Task: estimate the r2SCAN result for Hf3TiC4 in R-3m.
Answer: mass density 10.99 g/cm3, formation energy ΔE_cp relative to the most competing phases 34 meV/atom, atomisation energy per atom 7.80 eV/atom and DOS at E_F 0.12 per eV per atom

Task: estimate the r²SCAN+DMFT at 600 K with a fixed double counting, paramagnetic result for HfTi₂MnCo₈ in R3m.
Answer: energy gap from paramagnetic DMFT 0.0 eV, largest equal-time local moment ⟨m_z²⟩^(1/2) from dynamical mean-field theory (DMFT) 3.67 μ_B and DMFT persistent local moment 3.50 μ_B

Task: estimate the r2SCAN result for Y₂O₂Te (yttrium oxytelluride) in P3̄m1.
Answer: mean atomic volume 19.0 Å3/atom

Task: estimate the r2SCAN result for Ti₄ON₃ in Pm3̄m.
Answer: shear modulus 177 GPa and Young's modulus 440 GPa

Q: What does r2SCAN give for Fe₃Pd₈ (112) in C2/m?
A: The E_surf is 1.75 J m-2.

Q: What does PBEsol+DMFT at 600 K give for HfTa3N6 in P21/m?
A: The magnetic-ion PDOS normalized to the total DOS at the poorer DMFT gap edge (0 when the gap is absent or determined by a wide band) is 0.00 %.

Task: estimate the HSE06 result for Ba₃Ti₃O₆(BO₃)₂ in P6̄2m.
Answer: calculated smallest direct band-gap energy E_g,dir 4.15 eV

Q: What does r2SCAN give for Ti₃Ta₂C₅ in C2/m?
A: The shear modulus is 222 GPa and the Young's modulus is 530 GPa.

Q: What does r2SCAN give for CaCu3Ni4O12 in Im-3?
A: The mean atomic volume is 9.0 Å3/atom.

Q: What does G0W0@r²SCAN give for CsPO3 in P21/c?
A: The calculated direct–fundamental quasiparticle gap difference (G₀W₀, electron–hole interaction neglected) is 0.00 eV.

Task: estimate the HSE06 result for Ag₂InAlTe₄ in I4̄.
Answer: calculated smallest direct band-gap energy E_g,dir 1.52 eV

Q: What does r2SCAN give for Sc₂AsO₂ in I4/mmm?
A: The mass density is 4.31 g/cm3, the formation energy ΔE_cp relative to the most competing phases is 193 meV/atom, the atomisation energy per atom is 6.12 eV/atom and the DOS at E_F is 0.13 per eV per atom.

Task: estimate the r2SCAN result for Ti₂Fe₄Al₃ in P3̄m1.
Answer: B_0 153 GPa

Task: estimate the PBEsol result for the (010) surface of Zr3NiO in Cmcm (no spin).
Answer: work function 3.62 eV

Task: estimate the PBEsol+DMFT at 600 K with a fixed double counting, paramagnetic result for Ta2NbC2 in C2/c.
Answer: energy gap from paramagnetic DMFT 0.0 eV, DMFT mass enhancement 1.03, DMFT electronic specific heat coefficient per formula unit 4.1 mJ/(mol K²), equal-time local moment from DMFT 1.681 μ_B and DMFT persistent local moment 0.06 μ_B

Q: What does r2SCAN give for VH₂ (vanadium dihydride) in I4/mmm?
A: The calculated band gap is 0.00 eV.

Q: What does r²SCAN+rVV10 give for YBiO3 in R3c?
A: The shear modulus is 22 GPa and the Young's modulus is 59 GPa.

Task: estimate the r2SCAN result for Tl₂Sr₂O₅ in Ima2.
Answer: mean atomic volume 16.7 Å3/atom

Task: estimate the r²SCAN+rVV10 result for the (001) face of (HI)(I₂) in P2₁/c.
Answer: ionization potential 6.43 eV

Q: What does HSE06 give for KNOF₂ in Pnma?
A: The calculated band gap is 5.11 eV.

Task: estimate the r2SCAN result for Hf₆Co₇Al₁₆ in Fm3̄m.
Answer: B_0 144 GPa

Task: estimate the the RPA on formation and cohesion (on r²SCAN's orbitals) result for BaSrNI in R-3m.
Answer: E_f (RPA) -1.26 eV/atom and cohesive energy E_coh from ACFDT-RPA 3.58 eV/atom

Task: estimate the HSE06 result for CuHg₂GaS₄ in I4̄.
Answer: calculated band gap 1.02 eV

Task: estimate the diffusion Monte Carlo on cohesion (with LDA's fixed nodes) result for SrYSi4N7 in P63mc.
Answer: diffusion Monte Carlo cohesive energy 6.00 eV/atom

Task: estimate the r2SCAN result for LiPbCl₃ in R3c.
Answer: magnetic moment 0.00 μ_B/atom

Task: estimate the HSE06 result for Ba₃Lu₂O₆ in I4/mmm.
Answer: calculated band gap 3.87 eV

Task: estimate the r2SCAN result for Sc3Fe7B2 in P63/mmc.
Answer: magnetic moment 1.06 μ_B/atom

Q: What does r²SCAN, initial state alone give for Ni₂Ge (dinickel germanide) in P6₃/mmc (element: Ni)?
A: The average Ni 2p3/2 binding energy in the initial-state approximation is 852.63 eV and the range of initial-state Ni 2p3/2 binding energies across sites is 0.28 eV.

Q: What does HSE06 give for LiAlGeS₄ in I4̄?
A: The calculated smallest direct band-gap energy E_g,dir is 4.21 eV.

Q: What does r2SCAN give for NbNiAs in Pnma?
A: The B_0 is 201 GPa.

Q: What does r2SCAN give for HfVTc (211) in Imma?
A: The work function is 3.93 eV.

Task: estimate the r2SCAN result for LiPt₇ in Fm3̄m.
Answer: magnetic moment 0.00 μ_B/atom